ZrTiFe2Sb2 (P-4m2) by r2SCAN+rVV10 (remark: the magnetic order is undecided) => net magnetization 0.00 Bohr magnetons per atom